Computed values

r2SCAN meta-GGA predicts that MgLa on 6H-SiC(0001) has an interfacial energy of 0.96 J m-2.

r2SCAN meta-GGA predicts that 4H-SiC(0001) with a Mg2Y overlayer has an interfacial energy of 0.92 J m-2.

r2SCAN meta-GGA predicts that Ge(001) with a Ti5Sn3 overlayer has an interfacial energy of 0.23 J m-2.

r2SCAN meta-GGA gives InGaAs2(001) with a TiCu overlayer an interfacial energy of -0.32 J m-2.